Crystal & Space group & Case & Functional & Calculated lowest direct bandgap [eV] & measured \\
\hline
PbSnTe2 & R3m & (11-20) surface, 6.6 Å film & DFT-r2SCAN & 0.757 & - \\
InAl$_{4}$P$_{4}$As (11$\bar{2}$0) & R3m & 7.9 Å film & DFT-PBEsol & 1.460 & - \\
β-arsenic telluride & R$\bar{3}$m & atomically thin sheet, 1 layer & DFT (LDA) & 0.685 & bulk As2Te3 (C2/m): band gap 1.0 eV (298 K) \\
InGeS$_{3}$ & C2/m & - & HSE06+D3(BJ) & 1.730 & - \\